DFT results

single Zr adatom on one-layer MoS₂
functional: r2SCAN+rVV10
shortest distance to an S atom at the transition state of the lowest-barrier hop: 2.33 Å
Δz from the clean surface's topmost atom, at the saddle point of the hop with the lowest activation energy: 1.52 Å
q_Bader at the saddle point of the easiest hop: 1.32 e
absolute value of the Hirshfeld-projected spin moment on the adatom, easiest-hop TS: 1.40 Bohr magnetons